Task: estimate the PBEsol ΔSCF on r2SCAN+rVV10 geometries result for a Cl atom (in Cl5Si2; bonded to Si, and to Hf of the surface; one of 2 alike) of reacted Si2Cl6 (split into Cl5Si2 (on Hf and O) and Cl (on Hf)) on (-111)-oriented monoclinic HfO2 after surface hydroxylation (2.3 × 10¹⁴ terminal and 2.3 × 10¹⁴ bridging OH groups/cm²) (θ = 0.76 nm⁻²) (remark: not checked against measurements; other products may be lower).
Answer: Cl 2p3/2 XPS chemical shift referenced to the Cl atom bonded to Si in the free Si2Cl6 molecule -1.62 eV

Task: estimate the DFT-r2SCAN result for an As-on-Al substitution in sapphire (Al2O3) (lowest-energy configuration for each charge state) (remark: the supercell may bias an open shell's anisotropy; not checked against measurements).
Answer: lowest eigenvalue of the elastic dipole tensor in charge state -1, with the Fermi level at the VBM (positive for lattice expansion) 9.7 eV, second-largest principal value of the elastic dipole tensor Pij at q = -1 with the Fermi level at the valence band edge (positive sign for expansion) 26.5 eV and largest principal value of the elastic dipole tensor in charge state -1 with the Fermi level at the VBM (positive for lattice expansion) 26.5 eV

Task: estimate the HSE06 on r2SCAN geometries result for a Ga atom (bonded to 4 O; 3.34 Å from the defect) at an O vacancy holding one H (charge +1; as H on metal; the missing O was bonded to 1 In, 1 Ga and 2 Zn; nearest metals Ga at 1.9 Å, Zn at 2.3 Å, Zn at 2.4 Å, In at 2.5 Å and Zn at 3.2 Å) in a-InGaZnO4 (remark: such values missed their lab check; a learned potential made the glass).
Answer: ⁷¹Ga C_Q 7.3 MHz

Q: What does HSE06 on r2SCAN geometries give for an O atom (bonded to 3 Ga; 3.79 Å from the defect) at interstitial H (charge -1; as a hydroxyl; nearest metals Ga at 2.4 Å, In at 2.7 Å, In at 2.8 Å, Zn at 3.0 Å and In at 3.0 Å) in amorphous In-Ga-Zn oxide (In:Ga:Zn = 1:1:2) (remark: such values missed their lab check; a learned potential made the glass; it may ionize in a larger cell; metals trap two of the electrons, and in HSE06 such forms are almost never as stable as charge +1; includes a lasting rearrangement of the glass)?
A: The ¹⁷O quadrupole coupling C_Q (eQV_zz/h) is 5.91 MHz.